crystal	functional	result
Ag/Nb interface	DFT-r2SCAN	excess energy per unit interface area 0.723 J/m²; separation work per unit interface area 2.40 J/m²
Y on Cd2SeTe(110)	DFT-r2SCAN	specific interface energy γi -2.26 J/m²
Pt on GaAs(001)	DFT-r2SCAN	specific interface energy γi -0.879 J/m²
hafnium carbide/beryllium telluride (001) interface	DFT-r2SCAN	specific interface energy γi 0.882 J/m²